Computed values

We ran r2SCAN on ScPd5Au2 [Pbam] and found that its C44 is 75.7 GPa, its C55 is 78.3 GPa and its C66 is 34.9 GPa.